First-principles data

Compound	Space group	System	Functional	E_f [eV]
BaZnCr2O8	R-3	neutral Cr vacancy, 36-atom cell, from the pure elements	r2SCAN+rVV10	14.50
Sn3GeS4Se4	-	neutral vacant Se site (site 1 of 4) in a sheet, 36-atom cell, from the pure elements	HSE06	1.08